First-principles data

MnBPb (#11), ↑↓↑↓ spin order | DFT (r2SCAN) | average DOS within approximately ±0.4 eV of the Fermi level: 0.492 states/eV per atom | maximum site-projected spin moment: 3.512 μ_B
CoPdFe6Pt2Ni6 (Cm) | DFT (r2SCAN) | average DOS within approximately ±0.4 eV of the Fermi level: 0.802 states/eV per atom | spin polarization near the Fermi level: -64.84 % | maximum site-projected spin moment: 3.153 μ_B
VMo2TaSe8 (#156), keeping the VMo2TaS8 lattice | hybrid DFT (HSE06) | average DOS within approximately ±0.4 eV of the Fermi level: 0.151 states/eV per atom | spin polarization near the Fermi level: 0.52 % | maximum site-projected spin moment: 1.191 μ_B
Au2Cu (#63) | DFT (r2SCAN) | average DOS within approximately ±0.4 eV of the Fermi level: 0.271 states/eV per atom | energy per atom referenced to the I4/mmm atomic arrangement: 19.31 meV atom⁻¹
Nb4Co3Ni3Ti2 (#6) | DFT-PBEsol | average DOS within approximately ±0.4 eV of the Fermi level: 1.251 states/eV per atom
TiNb11 (Immm), at 4 GPa | DFT (r2SCAN) | average DOS within approximately ±0.4 eV of the Fermi level: 1.366 states/eV per atom
ZrTaSn2S8 (#10), (100) in-plane biaxial strain of +2.4% | HSE06+D3(BJ) | average DOS within approximately ±0.4 eV of the Fermi level: 0.130 states/eV per atom
FeBr2 (#12), keeping the MnBr2 lattice | rVV10 | average DOS within approximately ±0.4 eV of the Fermi level: 0.876 states/eV per atom | shear modulus (VRH average): 9.58 GPa | isotropic Young's modulus in the Voigt–Reuss–Hill (VRH) scheme: 24.33 GPa | maximum site-projected spin moment: 3.496 μ_B | VRH Poisson's ratio: 0.269 [observed: unstrained FeBr2 (P-3m1): ordered moment 4.2 μB (for Fe, 4.2 K)]
Ni6PtGe4 (#156), +4.5% shear deformation between [11-20] and [0001] | LAK | average DOS within approximately ±0.4 eV of the Fermi level: 0.550 states/eV per atom
Sc2CrAuC (Cmmm), spins 120° spiral | WC | average DOS within approximately ±0.4 eV of the Fermi level: 0.683 states/eV per atom | maximum site-projected spin moment: 2.072 μ_B
VO (#166), starting from the R-3m structure | hybrid DFT (HSE06) | average DOS within approximately ±0.4 eV of the Fermi level: 0.488 states/eV per atom
MnGaSn (#139), ↑↓↑↓ spin stacking of (001) planes | DFT (r2SCAN) | average DOS within approximately ±0.4 eV of the Fermi level: 0.454 states/eV per atom | maximum site-projected spin moment: 3.587 μ_B | total energy relative to the ferromagnetically initialized calculation: 0.38 meV per Mn atom